First-principles data

HSE06 hybrid DFT run on MgO (Fm-3m), F on O's site next to Ti on Mg's site, charge 0, spin 3/2, about Cs symmetry, nucleus: O with 5 Mg at 2.05 to 2.11 Å and 1 Ti at 2.23 Å, 2.23 Å from the atom with the most spin finished: ¹⁷O principal hyperfine coupling constant (smallest in magnitude) = -0.76 MHz, principal component of A(¹⁷O) with the second-largest magnitude = -2.43 MHz, ¹⁷O principal hyperfine coupling constant (largest in magnitude) = -3.16 MHz, core-polarization contribution to the ¹⁷O isotropic hyperfine coupling constant = 0.44 MHz
HSE06 hybrid DFT run on monoclinic zirconium oxide, Cr-on-Zr substitution, charge -2, spin 2, about C1 symmetry, nucleus: O with 2 Zr at 1.96 to 1.97 Å, 2.66 Å from the atom with the most spin finished: ¹⁷O principal hyperfine coupling constant (smallest in magnitude) = -3.57 MHz, principal component of A(¹⁷O) with the second-largest magnitude = -3.61 MHz, ¹⁷O principal hyperfine coupling constant (largest in magnitude) = -6.25 MHz, core-polarization contribution to the ¹⁷O isotropic hyperfine coupling constant = 0.35 MHz
HSE06 hybrid DFT run on m-hafnium dioxide, Os-on-Hf substitution, charge -1, spin 1/2, about C1 symmetry, nucleus: O with 3 Hf at 2.13 to 2.24 Å and 1 Os at 2.21 Å, 2.21 Å from the atom with the most spin finished: ¹⁷O principal hyperfine coupling constant (smallest in magnitude) = -2.44 MHz, principal component of A(¹⁷O) with the second-largest magnitude = -3.32 MHz, ¹⁷O principal hyperfine coupling constant (largest in magnitude) = -9.39 MHz, core-polarization contribution to the ¹⁷O isotropic hyperfine coupling constant = 0.55 MHz
HSE06 hybrid DFT run on alpha-Al2O3 (R-3c), Ta on Al's site, charge -3, spin 1/2, about C1 symmetry, nucleus: O with 3 Al at 1.80 to 2.10 Å and 1 Ta at 2.15 Å, 2.15 Å from the atom with the most spin (remark: this charge is never the stable one) finished: ¹⁷O principal hyperfine coupling constant (smallest in magnitude) = -8.50 MHz, principal component of A(¹⁷O) with the second-largest magnitude = -9.53 MHz, ¹⁷O principal hyperfine coupling constant (largest in magnitude) = -28.8 MHz, core-polarization contribution to the ¹⁷O isotropic hyperfine coupling constant = 4.38 MHz